Calculated properties

Calculations on MgHgSe₂ (space group P3m1) (P3m1 order with 12% unlike pairs) with MS2 (remark: doubtful: it includes the strain energy of another functional's geometry) yield a formation energy of -0.76 eV per atom.

With PBE+U, we obtain for NaTi2VF11 (space group C2/m) a magnetic moment per atom of 0.20 μB/atom.

Calculations on LiNaClI (space group P4/mmm) with LAK yield a theoretical direct band gap of 5.496 eV.

Calculations on Ir₁₅Cr₂Mg₈ (space group C2/m) with GGA-PBE yield a largest single-site spin moment (m_max) of 3.290 μ_B.